Computed values

- BaRuIrSi₂ (barium ruthenium iridium silicide) in I4̄m2: r²SCAN plasma energy ħω_p 3.61 eV, root mean square (RMS) electron velocity on the Fermi surface 5.54 ×10⁵ m/s, ρ0 × λ 21.4 ×10⁻¹⁶ Ω m², minimum plasma energy ħω_p 3.12 eV, plasma frequency along the direction where it is highest 4.44 eV, figure of merit ρλ along the optimal transport axis 13.8 ×10⁻¹⁶ Ω m²
- La-Rh-Sn compound La₂Rh₂Sn₃ in C2/m: r²SCAN plasma energy ħω_p 3.47 eV, root mean square (RMS) electron velocity on the Fermi surface 4.13 ×10⁵ m/s, ρ0 × λ 18.2 ×10⁻¹⁶ Ω m², minimum plasma energy ħω_p 2.89 eV, plasma frequency along the direction where it is highest 4.19 eV, figure of merit ρλ along the optimal transport axis 13.1 ×10⁻¹⁶ Ω m²
- Sr-Ca-Ni compound Sr₂Ca₅Ni₂ in Cmce: r²SCAN plasma energy ħω_p 1.39 eV, root mean square (RMS) electron velocity on the Fermi surface 2.04 ×10⁵ m/s, ρ0 × λ 57.3 ×10⁻¹⁶ Ω m², minimum plasma energy ħω_p 1.08 eV, plasma frequency along the direction where it is highest 1.56 eV, figure of merit ρλ along the optimal transport axis 48.3 ×10⁻¹⁶ Ω m²
- Co-Ir compound Co₃Ir in Imm2: r²SCAN plasma energy ħω_p 5.15 eV, root mean square (RMS) electron velocity on the Fermi surface 3.66 ×10⁵ m/s, ρ0 × λ 7.64 ×10⁻¹⁶ Ω m², minimum plasma energy ħω_p 4.64 eV, plasma frequency along the direction where it is highest 5.71 eV, figure of merit ρλ along the optimal transport axis 6.75 ×10⁻¹⁶ Ω m²
- Ca₂GaTcO₆ (calcium gallium technetium oxide) in P2₁/c: r²SCAN plasma energy ħω_p 0.63 eV, root mean square (RMS) electron velocity on the Fermi surface 0.99 ×10⁵ m/s, ρ0 × λ 128 ×10⁻¹⁶ Ω m², minimum plasma energy ħω_p 0.45 eV, plasma frequency along the direction where it is highest 0.71 eV, figure of merit ρλ along the optimal transport axis 103 ×10⁻¹⁶ Ω m²
- Y₂NiIr₄Si₃ (yttrium nickel iridium silicide) in P4̄m2: r²SCAN plasma energy ħω_p 2.61 eV, root mean square (RMS) electron velocity on the Fermi surface 3.04 ×10⁵ m/s, ρ0 × λ 23.0 ×10⁻¹⁶ Ω m², minimum plasma energy ħω_p 1.10 eV, plasma frequency along the direction where it is highest 3.10 eV, figure of merit ρλ along the optimal transport axis 16.4 ×10⁻¹⁶ Ω m²
- Eu₂O₂CN₂ in P3̄m1: r²SCAN plasma energy ħω_p 0.33 eV, root mean square (RMS) electron velocity on the Fermi surface 0.61 ×10⁵ m/s, ρ0 × λ 331 ×10⁻¹⁶ Ω m², minimum plasma energy ħω_p 0.20 eV, plasma frequency along the direction where it is highest 0.38 eV, figure of merit ρλ along the optimal transport axis 258 ×10⁻¹⁶ Ω m²
- Sc6GeAs5 in C2/m: r²SCAN plasma energy ħω_p 3.09 eV, root mean square (RMS) electron velocity on the Fermi surface 5.88 ×10⁵ m/s, ρ0 × λ 31.9 ×10⁻¹⁶ Ω m², minimum plasma energy ħω_p 3.04 eV, plasma frequency along the direction where it is highest 3.17 eV, figure of merit ρλ along the optimal transport axis 30.8 ×10⁻¹⁶ Ω m²
- Ba3Ca4Au4 in Immm: r²SCAN plasma energy ħω_p 2.55 eV, root mean square (RMS) electron velocity on the Fermi surface 3.22 ×10⁵ m/s, ρ0 × λ 27.4 ×10⁻¹⁶ Ω m², minimum plasma energy ħω_p 2.34 eV, plasma frequency along the direction where it is highest 2.79 eV, figure of merit ρλ along the optimal transport axis 22.8 ×10⁻¹⁶ Ω m²
- V-Mn-Ga compound V₄MnGa in P4/mmm: r²SCAN plasma energy ħω_p 2.27 eV, root mean square (RMS) electron velocity on the Fermi surface 1.89 ×10⁵ m/s, ρ0 × λ 22.2 ×10⁻¹⁶ Ω m², minimum plasma energy ħω_p 1.43 eV, plasma frequency along the direction where it is highest 2.59 eV, figure of merit ρλ along the optimal transport axis 18.3 ×10⁻¹⁶ Ω m²
- Y3MgNi in P21/m: r²SCAN plasma energy ħω_p 1.62 eV, root mean square (RMS) electron velocity on the Fermi surface 2.08 ×10⁵ m/s, ρ0 × λ 43.1 ×10⁻¹⁶ Ω m², minimum plasma energy ħω_p 1.22 eV, plasma frequency along the direction where it is highest 1.94 eV, figure of merit ρλ along the optimal transport axis 34.1 ×10⁻¹⁶ Ω m²
- CaCu4In8 in I4/mmm: r²SCAN plasma energy ħω_p 4.95 eV, root mean square (RMS) electron velocity on the Fermi surface 7.85 ×10⁵ m/s, ρ0 × λ 17.2 ×10⁻¹⁶ Ω m², minimum plasma energy ħω_p 4.92 eV, plasma frequency along the direction where it is highest 5.02 eV, figure of merit ρλ along the optimal transport axis 16.6 ×10⁻¹⁶ Ω m²
- LaRh2Cu2B in Cmm2: r²SCAN plasma energy ħω_p 3.75 eV, root mean square (RMS) electron velocity on the Fermi surface 4.48 ×10⁵ m/s, ρ0 × λ 16.9 ×10⁻¹⁶ Ω m², minimum plasma energy ħω_p 2.44 eV, plasma frequency along the direction where it is highest 5.30 eV, figure of merit ρλ along the optimal transport axis 9.59 ×10⁻¹⁶ Ω m²
- Mg-Cu-Ga compound Mg₃Cu₂Ga₃ in Cmcm: r²SCAN plasma energy ħω_p 5.41 eV, root mean square (RMS) electron velocity on the Fermi surface 7.93 ×10⁵ m/s, ρ0 × λ 14.3 ×10⁻¹⁶ Ω m², minimum plasma energy ħω_p 4.74 eV, plasma frequency along the direction where it is highest 6.49 eV, figure of merit ρλ along the optimal transport axis 10.6 ×10⁻¹⁶ Ω m²
- La-Ni-Rh compound La₂NiRh in P2₁/m: r²SCAN plasma energy ħω_p 4.22 eV, root mean square (RMS) electron velocity on the Fermi surface 5.25 ×10⁵ m/s, ρ0 × λ 15.1 ×10⁻¹⁶ Ω m², minimum plasma energy ħω_p 3.36 eV, plasma frequency along the direction where it is highest 4.65 eV, figure of merit ρλ along the optimal transport axis 12.7 ×10⁻¹⁶ Ω m²
- Cs3Ag2SrBr9 in P-3m1: r²SCAN+rVV10 plasma energy ħω_p 0.98 eV, root mean square (RMS) electron velocity on the Fermi surface 2.15 ×10⁵ m/s, ρ0 × λ 121 ×10⁻¹⁶ Ω m², minimum plasma energy ħω_p 0.65 eV, plasma frequency along the direction where it is highest 1.11 eV, figure of merit ρλ along the optimal transport axis 99.9 ×10⁻¹⁶ Ω m²
- Cs₇Au₅H₂ (cesium gold hydride) in Immm: r²SCAN plasma energy ħω_p 1.69 eV, root mean square (RMS) electron velocity on the Fermi surface 3.03 ×10⁵ m/s, ρ0 × λ 54.9 ×10⁻¹⁶ Ω m², minimum plasma energy ħω_p 1.00 eV, plasma frequency along the direction where it is highest 2.19 eV, figure of merit ρλ along the optimal transport axis 34.3 ×10⁻¹⁶ Ω m²
- Y10Ge3Si3 in P-62m: r²SCAN plasma energy ħω_p 1.63 eV, root mean square (RMS) electron velocity on the Fermi surface 2.23 ×10⁵ m/s, ρ0 × λ 44.4 ×10⁻¹⁶ Ω m², minimum plasma energy ħω_p 1.62 eV, plasma frequency along the direction where it is highest 1.64 eV, figure of merit ρλ along the optimal transport axis 38.7 ×10⁻¹⁶ Ω m²
- Ca2Mn2Si2C in C2/m: r²SCAN plasma energy ħω_p 1.11 eV, root mean square (RMS) electron velocity on the Fermi surface 2.15 ×10⁵ m/s, ρ0 × λ 92.1 ×10⁻¹⁶ Ω m², minimum plasma energy ħω_p 0.99 eV, plasma frequency along the direction where it is highest 1.22 eV, figure of merit ρλ along the optimal transport axis 79.1 ×10⁻¹⁶ Ω m²
- Sc2Ni3Rh in R-3m: r²SCAN plasma energy ħω_p 3.94 eV, root mean square (RMS) electron velocity on the Fermi surface 2.98 ×10⁵ m/s, ρ0 × λ 10.5 ×10⁻¹⁶ Ω m², minimum plasma energy ħω_p 3.92 eV, plasma frequency along the direction where it is highest 3.97 eV, figure of merit ρλ along the optimal transport axis 10.4 ×10⁻¹⁶ Ω m²
- Hf-Pd-Ga compound Hf₂PdGa in P4/mmm: r²SCAN plasma energy ħω_p 4.40 eV, root mean square (RMS) electron velocity on the Fermi surface 4.67 ×10⁵ m/s, ρ0 × λ 12.6 ×10⁻¹⁶ Ω m², minimum plasma energy ħω_p 3.90 eV, plasma frequency along the direction where it is highest 4.63 eV, figure of merit ρλ along the optimal transport axis 11.2 ×10⁻¹⁶ Ω m²
- Nb2MoIn in P4/mmm: r²SCAN plasma energy ħω_p 4.38 eV, root mean square (RMS) electron velocity on the Fermi surface 4.41 ×10⁵ m/s, ρ0 × λ 12.1 ×10⁻¹⁶ Ω m², minimum plasma energy ħω_p 3.31 eV, plasma frequency along the direction where it is highest 4.82 eV, figure of merit ρλ along the optimal transport axis 10.5 ×10⁻¹⁶ Ω m²
- FeZnSb₂ (iron zinc antimonide) in P3̄m1: r²SCAN plasma energy ħω_p 3.86 eV, root mean square (RMS) electron velocity on the Fermi surface 4.63 ×10⁵ m/s, ρ0 × λ 16.8 ×10⁻¹⁶ Ω m², minimum plasma energy ħω_p 3.24 eV, plasma frequency along the direction where it is highest 4.14 eV, figure of merit ρλ along the optimal transport axis 14.9 ×10⁻¹⁶ Ω m²
- Sc₂Co₂Ge (scandium cobalt germanide) in C2/c: r²SCAN plasma energy ħω_p 2.23 eV, root mean square (RMS) electron velocity on the Fermi surface 2.86 ×10⁵ m/s, ρ0 × λ 30.5 ×10⁻¹⁶ Ω m², minimum plasma energy ħω_p 1.43 eV, plasma frequency along the direction where it is highest 2.81 eV, figure of merit ρλ along the optimal transport axis 20.3 ×10⁻¹⁶ Ω m²
- Ag₃Au₂Br₈ (silver gold bromide) in P1̄: r²SCAN+rVV10 plasma energy ħω_p 2.44 eV, root mean square (RMS) electron velocity on the Fermi surface 4.66 ×10⁵ m/s, ρ0 × λ 40.8 ×10⁻¹⁶ Ω m², minimum plasma energy ħω_p 0.23 eV, plasma frequency along the direction where it is highest 4.09 eV, figure of merit ρλ along the optimal transport axis 14.4 ×10⁻¹⁶ Ω m²
- Ca-Sc-Mg compound Ca₄ScMg₅ in P4/mmm: r²SCAN plasma energy ħω_p 4.52 eV, root mean square (RMS) electron velocity on the Fermi surface 5.53 ×10⁵ m/s, ρ0 × λ 14.2 ×10⁻¹⁶ Ω m², minimum plasma energy ħω_p 4.17 eV, plasma frequency along the direction where it is highest 4.68 eV, figure of merit ρλ along the optimal transport axis 13.5 ×10⁻¹⁶ Ω m²
- TbCuAs₂ (terbium copper arsenide) in P4/nmm: r²SCAN plasma energy ħω_p 5.42 eV, root mean square (RMS) electron velocity on the Fermi surface 11.1 ×10⁵ m/s, ρ0 × λ 20.6 ×10⁻¹⁶ Ω m², minimum plasma energy ħω_p 1.22 eV, plasma frequency along the direction where it is highest 6.59 eV, figure of merit ρλ along the optimal transport axis 14.0 ×10⁻¹⁶ Ω m²
- Sc₂Ru₅Si₃ (scandium ruthenium silicide) in Cmc2₁: r²SCAN plasma energy ħω_p 2.17 eV, root mean square (RMS) electron velocity on the Fermi surface 2.05 ×10⁵ m/s, ρ0 × λ 22.6 ×10⁻¹⁶ Ω m², minimum plasma energy ħω_p 1.36 eV, plasma frequency along the direction where it is highest 3.00 eV, figure of merit ρλ along the optimal transport axis 11.8 ×10⁻¹⁶ Ω m²
- Sr2PdGa4Ge3 in P-4m2: r²SCAN plasma energy ħω_p 3.76 eV, root mean square (RMS) electron velocity on the Fermi surface 6.51 ×10⁵ m/s, ρ0 × λ 25.1 ×10⁻¹⁶ Ω m², minimum plasma energy ħω_p 1.46 eV, plasma frequency along the direction where it is highest 4.49 eV, figure of merit ρλ along the optimal transport axis 18.1 ×10⁻¹⁶ Ω m²
- Zr-Rh-Zn-In compound Zr₂RhZn₂In₆ in P4/mmm: r²SCAN plasma energy ħω_p 4.42 eV, root mean square (RMS) electron velocity on the Fermi surface 6.87 ×10⁵ m/s, ρ0 × λ 19.1 ×10⁻¹⁶ Ω m², minimum plasma energy ħω_p 3.79 eV, plasma frequency along the direction where it is highest 4.71 eV, figure of merit ρλ along the optimal transport axis 17.5 ×10⁻¹⁶ Ω m²
- La-Ni-Sn compound LaNiSn in P6̄2m: r²SCAN plasma energy ħω_p 1.98 eV, root mean square (RMS) electron velocity on the Fermi surface 3.73 ×10⁵ m/s, ρ0 × λ 47.4 ×10⁻¹⁶ Ω m², minimum plasma energy ħω_p 1.52 eV, plasma frequency along the direction where it is highest 2.67 eV, figure of merit ρλ along the optimal transport axis 25.0 ×10⁻¹⁶ Ω m²
- Zr-Co-Pd compound Zr₈Co₂Pd in C2/m: r²SCAN plasma energy ħω_p 2.25 eV, root mean square (RMS) electron velocity on the Fermi surface 2.17 ×10⁵ m/s, ρ0 × λ 22.9 ×10⁻¹⁶ Ω m², minimum plasma energy ħω_p 2.06 eV, plasma frequency along the direction where it is highest 2.55 eV, figure of merit ρλ along the optimal transport axis 18.7 ×10⁻¹⁶ Ω m²